We ran DFT (r2SCAN) on Si substituting for Al in Zr2InAl (P4/mmm) (1 in 8) and found that its density of states N(E) averaged over approximately EF ± 0.4 eV is 0.608 states/eV per atom.
We ran PBEsol+SOC on the (111) surface of L12 Pt3In (Pm-3m) (4.6 Å film) and found that its vacuum work function is 5.02 eV.
We ran DFT (r2SCAN) on the (110) surface of VRh4Pt4 (I4/mmm) (11.5 Å film) and found that its average nearest-neighbour interatomic distance is 2.611 angstrom, its film thickness t from the outermost nuclear positions is 9.442 angstrom and its shortest interatomic distance is 2.585 angstrom.
When Al5PSb4 (R3m) is calculated with N12, the theoretical VBM–CBM gap is 0.42 eV.
When Cd2ZnS2Te (P3m1) is calculated with DFT (r2SCAN), the cell parameter a is 4.182 angstrom, the c-axis length is 10.46 angstrom, the ρ_calc is 5.051 g/cc, the average nearest-neighbour interatomic distance is 2.532 angstrom and the shortest interatomic distance is 2.494 angstrom.
When a (100)-oriented film of YIn6 (about 10 Å thick, with zinc in place of the outermost indium) is calculated with DFT (PBEsol), the theoretical VBM–CBM gap is 0.00 eV.
When a Be substitutional on Si (Be_{Si}) in Ta2Si (I4/mcm, tetragonal) (12.5% Be substitution) is calculated with MVS, the density of states N(E) averaged over approximately EF ± 0.4 eV is 0.476 states/eV per atom.
When Ta7NbC8 (P2/m, monoclinic) is calculated with DFT (PBEsol), the density of states N(E) averaged over approximately EF ± 0.4 eV is 0.307 states/eV per atom.